Calculated properties

crystal; space group; system; theory; density of states within about 0.4 eV of the Fermi level [states/eV per atom]
ZrTaMo2S8; P-6m2; -; HSE06 hybrid DFT; 0.205
Ba3Au8Sn3; C2/m; -; rMS-RPBEl; 0.404
Pb3Sn2HgTe6; Pm; neutral vacancy on the Sn sublattice (V_{Sn}) (site 1 of 2), supercell of 24 atoms; r2SCAN meta-GGA; 0.361
CaW2B6; Immm; -; r2SCAN meta-GGA; 0.264